Simulation summary

Zn4BaGeSi2 (space group P4/mmm) was studied in r2SCAN meta-GGA, where its formation energy from the elements equals -0.21 eV/atom.

Within HSE06 hybrid DFT, Ti2SSe2Te (space group P3m1) (remark: doubtful: it includes the strain energy of another functional's geometry) is found to have a formation energy from the elements of -1.22 eV/atom.

CGe2Pb4Si (space group I-42m) was studied in PET-MAD-S 1.6 (machine-learned potential), where its formation energy from the elements equals 0.64 eV/atom.

Within DFT-LDA, SnAu4Zn3 (space group Im-3m) (remark: doubtful: it includes the strain energy of another functional's geometry) is found to have a formation energy from the elements of -0.07 eV/atom.

Within DFT (PBEsol), Zn2CdBe3Te6 (space group P3m1) is found to have a formation energy from the elements of -0.32 eV/atom.

MnCrNb2 (space group Fm-3m) was studied in SCAN+rVV10, where its formation energy from the elements equals 0.05 eV/atom.

Within BEEF-vdW, MgSnSe2 (space group P6_3mc) is found to have a formation energy from the elements of -0.78 eV/atom.

GaB4As3Sb2 (space group R3m) was studied in r2SCAN meta-GGA, where its formation energy from the elements equals 0.17 eV/atom.

TiNbRu2 (space group Fm-3m) was studied in optB88-vdW (remark: doubtful: it includes the strain energy of another functional's geometry), where its formation energy from the elements equals -0.46 eV/atom.

Within DFT (PBEsol), SnCu2MgSSe3 (space group Cm) is found to have a formation energy from the elements of -0.52 eV/atom.

Within r2SCAN meta-GGA, C2Si3 (space group C2/m) is found to have a formation energy from the elements of 0.32 eV/atom.

Ba2SiAl (space group R3m) was studied in DFT (PBEsol), where its formation energy from the elements equals -0.34 eV/atom.

BaPt3O6 (space group Cmmm) was studied in DFT (PBEsol), where its formation energy from the elements equals -1.03 eV/atom.

WRuIr2 (space group Cmcm) was studied in HSE06 hybrid DFT, where its formation energy from the elements equals -0.43 eV/atom.

Within DFT-LDA, RhAlF6 (space group R-3) (remark: doubtful: it includes the strain energy of another functional's geometry) is found to have a formation energy from the elements of -2.70 eV/atom.

CaB2C2 (space group Pnnm) was studied in r2SCAN meta-GGA, where its formation energy from the elements equals -0.34 eV/atom.

TaBS (space group R-3m) was studied in DFT-LDA, where its formation energy from the elements equals -1.06 eV/atom.

Within SG4, YTaN2 (space group R-3m) is found to have a formation energy from the elements of -1.50 eV/atom.

Within HSE06 hybrid DFT, BaPtTe (space group P-6m2) (remark: doubtful: it includes the strain energy of another functional's geometry) is found to have a formation energy from the elements of -1.35 eV/atom.

Zn2Cd2MgO5 (space group Imm2) was studied in DFT (PBEsol), where its formation energy from the elements equals -1.50 eV/atom.

Within r2SCAN meta-GGA, Ga2InAs2Sb (space group Cm) is found to have a formation energy from the elements of -0.30 eV/atom.

Within DFT (PBEsol), Na2Ag2TiSe4 (space group C222) is found to have a formation energy from the elements of -0.76 eV/atom.

Within r2SCAN meta-GGA, Zn2HgMg2Te5 (space group R3m) is found to have a formation energy from the elements of -0.67 eV/atom.

AlIn3P3As (space group Pm) was studied in r2SCAN meta-GGA, where its formation energy from the elements equals -0.44 eV/atom.

Within r2SCAN+D3(BJ)-ATM, Zn2CdMgSe2S2 (space group C2) is found to have a formation energy from the elements of -1.04 eV/atom.

Cd5S4Te (space group R3m) was studied in MACE-MPA-0 (machine-learned potential), where its formation energy from the elements equals -0.58 eV/atom.

Pb2CdSSe2 (space group Cmc2_1) was studied in r2SCAN meta-GGA, where its formation energy from the elements equals -0.67 eV/atom.

TaLaCa2O6 (space group R-3) was studied in SevenNet-l3i5+D3(BJ) (machine-learned potential), where its formation energy from the elements equals -3.18 eV/atom.

Within PET-MAD-S 1.6 (machine-learned potential), Au2Pt (space group I4/mmm) is found to have a formation energy from the elements of 0.04 eV/atom.

PdCuAsO (space group P4/nmm) was studied in r2SCAN meta-GGA, where its formation energy from the elements equals -0.34 eV/atom.

Ge3SbGaTe6 (space group R3m) was studied in DFT-LDA, where its formation energy from the elements equals -0.10 eV/atom.

CdPt5P (space group P4/mmm) was studied in r2SCAN meta-GGA, where its formation energy from the elements equals -0.41 eV/atom.